DFT results

individual W adatom on Ru(0001) in the presence of 0.25 ML of coadsorbed S / transition-state theory on RPBE (remark: not checked against measurements; the added element's arrangement is assumed; the prefactor is assumed, and may be tenfold off) / rate per path of hopping in the easiest direction (25 °C) 0.0016 s⁻¹ / rate per path of hopping in the easiest direction (100 °C) 2.7 s⁻¹ / rate per path of hopping in the easiest direction (250 °C) 14000 s⁻¹ / rate per path of hopping in the easiest direction (400 °C) 1.8e+06 s⁻¹
clean W(110) surface, tetrakis(dimethylamido)hafnium adsorbed on a full inhibitor layer of ethanol (bound by EtOH → C2H5O* + ½ H2; 6.7 per nm²), less one molecule per cell,, simulation cell cross-section 1.48 nm² / transition-state theory on optB88-vdW//r2SCAN+rVV10 (remark: not checked against measurements; its electronic state is in doubt; the reference layer relaxed to a lower form; with estimated vibrations) / log10 of the rate constant of molecular desorption in s⁻¹ (150 °C) 10.4 / log10 of the rate constant of molecular desorption in s⁻¹ (250 °C) 12.1
pyridine adsorbed on Si(100)-(2×1), with one NH2 and one H on each dimer, and every NH2 on the same side of the row, molecular adsorbate, areal density 0.85 nm⁻² / ωB97M-V//r2SCAN+rVV10 (remark: not checked against measurements) / adsorption energy (negative if bound) -0.55 eV
alpha-quartz SiO2, Ge-O pair (Ge_Si–O_i), charge -1, spin 1/2, about C1 symmetry, nucleus: O with 2 Si at 1.60 to 1.61 Å, 2.76 Å from the atom with the most spin / r2SCAN on HSE06 geometries (remark: in a test radical the isotropic part was over 25% off the all-electron value) / isotropic ¹⁷O hyperfine coupling a -6.60 MHz / axial ¹⁷O hyperfine coupling b (A∥ = a + 2b) -1.80 MHz
In substituting for Al at the 180° domain wall on (10-10) in wurtzite AlN, inversion boundary IDB* with zigzag structure, defect with q = 0, periodic wall area 93 Å² per defect, wall moved without bending / PBEsol on r2SCAN+rVV10 geometries (remark: not checked against measurements) / barrier for the wall to step through the defect (easier direction) 3.070 eV / barrier for the wall to step through the defect (harder direction) 3.149 eV / highest overall climb for the wall to pass the defect (easier direction) 3.220 eV / highest overall climb for the wall to pass the defect (harder direction) 3.222 eV / barrier for the same area of wall without the defect 2.868 eV
the reaction Ta(NH2)(HI)* → Ta(NH2)* + HI* on N-terminated ε-TaN(10-11) / rev-vdW-DF2 (remark: this method puts whole depositions too far uphill) / reaction energy (each species adsorbed separately) -0.14 eV
amorphous 3:1:2 indium-gallium-zinc oxide, H atom (neighbours Zn at 1.67 Å (which has 3 O), In at 1.87 Å (5 O); nearest O at 2.31 and 2.60 Å) at an O vacancy holding one H (charge -1; as H on metal; the missing O was bonded to 2 In and 2 Zn; nearest metals In at 1.3 Å, In at 1.7 Å, In at 2.8 Å, Zn at 3.8 Å and Ga at 3.8 Å) / HSE06 on r2SCAN geometries (remark: such values missed their lab check, which had only other elements; a learned potential made the glass; metals trap two of the electrons, and in HSE06 such forms are almost never as stable as charge +1) / quadrupole coupling C_Q of ²H 0.079 MHz / field-gradient asymmetry η 0.16
amorphous In-Zn mixed oxide with a molar In-to-Zn ratio of 1:2, In atom (with a share of the trapped electrons; neighbours O at 2.12, 2.13, 2.25, 2.40 and 2.57 Å; nearest metal Zn at 2.68 Å; 3.93 Å from the defect) at interstitial H (charge -1; as a hydroxyl; nearest metals Zn at 2.4 Å, In at 2.4 Å, In at 2.8 Å, Zn at 3.0 Å and In at 3.0 Å) / HSE06 on r2SCAN geometries (remark: such values missed their lab check, which had only other elements; a learned potential made the glass; it may ionize in a larger cell; metals trap two of the electrons, and in HSE06 such forms are almost never as stable as charge +1; the sign means little, as η is near 1) / quadrupole coupling C_Q of ¹¹⁵In -232 MHz / field-gradient asymmetry η 0.94
RhSi in P213, #198, Rh on the Si site (RhSi) / PBEsol + dilute-defect thermodynamics with r2SCAN vibrations (remark: not checked against measurements) / log10 of the equilibrium concentration per lattice site at 400 °C (stoichiometric crystal) -13.5 / log10 of the equilibrium concentration per lattice site at 400 °C (0.2 at.% excess Rh) -2.7 / log10 of the equilibrium concentration per lattice site at 400 °C (0.2 at.% excess Si) -27.1
O dangling bond (backed by one Ge) with added H near the interface of GeO2 on Ge(001) (model 2), 4.3 Å into the a-GeO2 from interface 2 / HISS (remark: one site in one model; a lower structure may be missing; includes a wider rearrangement of the stack; not checked against measurements) / binding energy (positive if bound) relative to a free H atom (charge 0 before and after) 5.48 eV / binding energy (positive if bound) relative to a free H atom (Fermi level at the VBM of Ge) 4.72 eV / binding energy (positive if bound) relative to a free H atom (Fermi level at mid-gap of Ge) 4.26 eV / binding energy (positive if bound) relative to a free H atom (Fermi level at the CBM of Ge) 3.79 eV
GaAs (F-43m) with Te on 3.12% of the As sites (6.9×10²⁰ cm⁻³), periodic array of neutral dopants, at the undoped r2SCAN lattice, no spin-orbit coupling / TASK on r2SCAN geometries (remark: not checked against measurements) / number of free electrons per dopant 1
product complex of the gas-phase protolysis IrF6 + HN(CH3)2 → Ir(N(CH3)2)F5 + HF, multiplicity = 4 / ωB97M-V//ωB97X-D3(BJ) (remark: not checked against measurements; strong spin-orbit coupling is left out) / enthalpy at 298 K relative to the separated reactants -203.4 kJ/mol
Mo(N(CH3)2)4 adsorbed on Mo(110) precovered with 4.6 O per nm², cell cross-section 1.75 nm^2 / optB88-vdW//rev-vdW-DF2 (remark: the same calculation in rev-vdW-DF2 missed its lab check on clean surfaces) / adsorption energy (negative if bound) -3.59 eV
amorphous 2:1:1 indium-gallium-zinc oxide, O atom (bonded to 2 In and 1 Ga; to 3 In and 1 Ga without the defect; 2.69 Å from the defect) at an O vacancy (charge +2; the missing O was bonded to 2 In and 2 Ga; nearest metals In at 2.2 Å, In at 2.5 Å, Ga at 2.5 Å, Ga at 2.6 Å and In at 3.0 Å) / HSE06 on r2SCAN geometries (remark: such values missed their lab check; a learned potential made the glass; includes a lasting rearrangement of the glass) / quadrupole coupling C_Q of ¹⁷O 3.59 MHz
nonpolar Pbcn phase of Hf0.5Zr0.5O2 with 12.5% cation-site La and 6.25% anion-site F substitution, fully relaxed Hf14Zr14La4O60F4 supercell, one special quasi-random structure / r2SCAN+rVV10 (remark: not checked against measurements) / shortest edge of the pseudocubic cell 5.094 Å / middle edge of the pseudocubic cell 5.229 Å / longest edge of the pseudocubic cell 5.522 Å
unsupported ultrathin film of alpha-phase Al2O3 (corundum, R-3c) consisting of 8 cation layers parallel to (0001), indices w.r.t. 4.8×4.8×13.0 Å cell, O swapped for 2 F on both sides, 1× per side per 20 Å² / r2SCAN+rVV10 (remark: not checked against measurements) / mean bond length in cation layer 1 (counted from the surface, mean of both faces) 1.806 Å / mean bond length in cation layer 2 (counted from the surface, mean of both faces) 1.898 Å / mean bond length in cation layer 3 (counted from the surface, mean of both faces) 1.899 Å / mean bond length in cation layer 4 (counted from the surface, mean of both faces) 1.898 Å